DFT results

## PtAu₂ in C2/m, ε_[100] = +2.4%, uniaxial
HSE06 results
electronic DOS in a window of about ±0.2 eV centered on the Fermi energy: 0.338 states/eV per atom
applied uniaxial stress (σ > 0 for tension): 1.364 GPa

## Ca2Au3Si in R-3m, on the lattice of Ca2Pd3Si
r2SCAN results
mean NN distance: 2.711 Å
average Au-site bond length (12 nearest neighbors): 2.920 Å